Computed values

At the r2SCAN+rVV10 level, Mg$_2$WSe$_5$ (No. 3) shows a density of 5.09 g/cm³, an energy relative to competing phases of 68 meV atom⁻¹ and a cohesive energy E$_c$ of 4.10 eV/atom.